DFT results

[PET-OMat-S (machine-learned potential)] LiCaP (P-6m2): C44 = 17.77 GPa, Poisson's ratio (Voigt–Reuss–Hill average) = 0.240, vL (polycrystal) = 6.277 km/s, transverse wave speed cT in a polycrystalline solid = 3.671 km/s, Debye temperature ΘD from the average sound velocity = 446.7 K
[PET-OMat-S (machine-learned potential)] Al2BP2As (I-4m2): C44 = 59.43 GPa, Poisson's ratio (Voigt–Reuss–Hill average) = 0.262, Vickers hardness HV from an empirical formula = 7.941 GPa, vL (polycrystal) = 7.317 km/s, transverse wave speed cT in a polycrystalline solid = 4.158 km/s, Debye temperature ΘD from the average sound velocity = 521.8 K
[PBEsol] Mg2NiCu (Fm-3m): C44 = 71.99 GPa, orientationally averaged unscreened plasma frequency = 7.152 eV, directionally averaged resistivity–mean free path product = 7.971 10⁻¹⁶ Ω m², Poisson's ratio (Voigt–Reuss–Hill average) = 0.309
[MACE-MPA-0+D3(BJ) (machine-learned potential)] Hf2ZrS3Se3 (P3m1): C44 = 9.32 GPa, Poisson's ratio (Voigt–Reuss–Hill average) = 0.209
[PET-OMat-S (machine-learned potential)] Rb2AuI (P4/mmm): C44 = 4.16 GPa, Poisson's ratio (Voigt–Reuss–Hill average) = 0.270, vL (polycrystal) = 1.938 km/s, transverse wave speed cT in a polycrystalline solid = 1.087 km/s, Debye temperature ΘD from the average sound velocity = 104.0 K
[PET-MAD-S 1.6 (machine-learned potential)] BaAl3Si (I4mm): C44 = 52.72 GPa, Poisson's ratio (Voigt–Reuss–Hill average) = 0.240, vL (polycrystal) = 5.489 km/s, transverse wave speed cT in a polycrystalline solid = 3.212 km/s, Debye temperature ΘD from the average sound velocity = 376.9 K
[SevenNet-l3i5 (machine-learned potential)] ZrOsSi (P-62m): C44 = 55.82 GPa, Poisson's ratio (Voigt–Reuss–Hill average) = 0.386, vL (polycrystal) = 5.097 km/s, transverse wave speed cT in a polycrystalline solid = 2.194 km/s, Debye temperature ΘD from the average sound velocity = 292.0 K
[MACE-MPA-0 (machine-learned potential)] PdNi2Ga (P4/mmm): C44 = 93.94 GPa, Poisson's ratio (Voigt–Reuss–Hill average) = 0.313, vL (polycrystal) = 5.184 km/s, transverse wave speed cT in a polycrystalline solid = 2.706 km/s, Debye temperature ΘD from the average sound velocity = 385.9 K
[MACE-MPA-0 (machine-learned potential)] TiPdAu (I4mm): C44 = 70.35 GPa, Poisson's ratio (Voigt–Reuss–Hill average) = 0.326
[PET-OMat-S (machine-learned potential)] ordered Mg1.5Zn0.5PtSi (P3m1): C44 = 48.28 GPa, Poisson's ratio (Voigt–Reuss–Hill average) = 0.266, vL (polycrystal) = 4.993 km/s, transverse wave speed cT in a polycrystalline solid = 2.820 km/s, Debye temperature ΘD from the average sound velocity = 365.3 K
[SevenNet-l3i5 (machine-learned potential)] Ti2SiN (R3m): C44 = 90.10 GPa, Poisson's ratio (Voigt–Reuss–Hill average) = 0.299, vL (polycrystal) = 8.004 km/s, transverse wave speed cT in a polycrystalline solid = 4.285 km/s, Debye temperature ΘD from the average sound velocity = 613.8 K
[PBEsol] TaCr (Pm-3m): C44 = 46.31 GPa, Poisson's ratio (Voigt–Reuss–Hill average) = 0.371, vL (polycrystal) = 4.931 km/s, transverse wave speed cT in a polycrystalline solid = 2.232 km/s, Debye temperature ΘD from the average sound velocity = 308.3 K
[PBEsol] ordered Cd0.25Hg0.75Se0.75Te0.25 (R3m): C44 = 12.09 GPa, Poisson's ratio (Voigt–Reuss–Hill average) = 0.368, vL (polycrystal) = 2.996 km/s, transverse wave speed cT in a polycrystalline solid = 1.369 km/s, Debye temperature ΘD from the average sound velocity = 147.7 K
[PBEsol] Ca3Cd2 (P-3m1): C44 = 15.65 GPa, Poisson's ratio (Voigt–Reuss–Hill average) = 0.280, vL (polycrystal) = 3.603 km/s, transverse wave speed cT in a polycrystalline solid = 1.991 km/s, Debye temperature ΘD from the average sound velocity = 209.3 K
[MACE-MPA-0 (machine-learned potential)] YNb3Al8 (R3m): C44 = 83.05 GPa, Poisson's ratio (Voigt–Reuss–Hill average) = 0.262, vL (polycrystal) = 7.378 km/s, transverse wave speed cT in a polycrystalline solid = 4.189 km/s, Debye temperature ΘD from the average sound velocity = 539.5 K
[PET-MAD-S 1.6+D3(BJ) (machine-learned potential)] NaAg4Cl5 (I4/mmm): C44 = 2.57 GPa, Poisson's ratio (Voigt–Reuss–Hill average) = 0.422, vL (polycrystal) = 3.300 km/s, transverse wave speed cT in a polycrystalline solid = 1.212 km/s, Debye temperature ΘD from the average sound velocity = 148.3 K
[SevenNet-0+D3(BJ) (machine-learned potential)] Sc2YAl2N5 (R3m): C44 = 116.1 GPa, Poisson's ratio (Voigt–Reuss–Hill average) = 0.328, vL (polycrystal) = 8.832 km/s, transverse wave speed cT in a polycrystalline solid = 4.467 km/s, Debye temperature ΘD from the average sound velocity = 676.3 K
[PET-OMAD-S (machine-learned potential)] Sc3Pd2Mg3Si (P-62m) (remark: doubtful: it relaxed to a cell whose proportions differ from the given one's by over 8%): C44 = 48.62 GPa, Poisson's ratio (Voigt–Reuss–Hill average) = 0.347, vL (polycrystal) = 5.140 km/s, transverse wave speed cT in a polycrystalline solid = 2.490 km/s, Debye temperature ΘD from the average sound velocity = 313.0 K
[PET-MAD-S 1.6 (machine-learned potential)] YZrCu2Al2 (P-6m2): C44 = 55.79 GPa, Poisson's ratio (Voigt–Reuss–Hill average) = 0.244, vL (polycrystal) = 5.387 km/s, transverse wave speed cT in a polycrystalline solid = 3.134 km/s, Debye temperature ΘD from the average sound velocity = 391.9 K
[PET-OMat-S (machine-learned potential)] MnCo2CuN (P4/mmm): C44 = 68.49 GPa, Poisson's ratio (Voigt–Reuss–Hill average) = 0.229, vL (polycrystal) = 5.616 km/s, transverse wave speed cT in a polycrystalline solid = 3.330 km/s, Debye temperature ΘD from the average sound velocity = 504.0 K
[MACE-MPA-0 (machine-learned potential)] Hf3ZrCN2 (I4mm): C44 = 126.7 GPa, Poisson's ratio (Voigt–Reuss–Hill average) = 0.252, vL (polycrystal) = 5.810 km/s, transverse wave speed cT in a polycrystalline solid = 3.344 km/s, Debye temperature ΘD from the average sound velocity = 462.6 K
[PET-OMat-S (machine-learned potential)] NbCu3 (I4/mmm): C44 = 87.05 GPa, Poisson's ratio (Voigt–Reuss–Hill average) = 0.372
[PBEsol] NbTiMn4 (F-43m): C44 = 79.67 GPa, largest atomic spin magnetic moment = 0.533 μB, Poisson's ratio (Voigt–Reuss–Hill average) = 0.368, vL (polycrystal) = 6.325 km/s, transverse wave speed cT in a polycrystalline solid = 2.892 km/s, Debye temperature ΘD from the average sound velocity = 418.1 K
[MACE-MPA-0 (machine-learned potential)] TiIrRhIn (I-4m2): C44 = 88.94 GPa, Poisson's ratio (Voigt–Reuss–Hill average) = 0.323, vL (polycrystal) = 5.031 km/s, transverse wave speed cT in a polycrystalline solid = 2.575 km/s, Debye temperature ΘD from the average sound velocity = 341.3 K